Calculated properties

InGaS2, sheet, +3% uniaxial strain in its plane, at right angles to a shortest lattice vector, other dimensions held
functional: DFT (PBEsol)
calculated E$_{g}$: 1.62 eV